DFT results

With r²SCAN, we obtain for HfW3N2 [P4mm] a N(E) within ~0.4 eV of EF of 0.292 states/eV per atom.
With PBEsol, we obtain for the point defect Mo_Mn in Mn2Pd6Sn [P-1] (1 in 8) a N(E) within ~0.4 eV of EF of 0.592 states/eV per atom, a spin polarisation of the electronic states near the Fermi level of 0.86 %, a total magnetization of the cell of 3.521 Bohr magnetons and a largest local magnetic moment (spin contribution) of 3.803 Bohr magnetons.
Calculations on the point defect V_Ru^0 in Ta2RuAl3 [P63/mmc] (36-atom cell) with PBEsol yield a N(E) within ~0.4 eV of EF of 0.648 states/eV per atom.
Calculations on the point defect V_Sc^0 in Sc3O [P6322] (24-atom cell) with r²SCAN yield a N(E) within ~0.4 eV of EF of 1.143 states/eV per atom.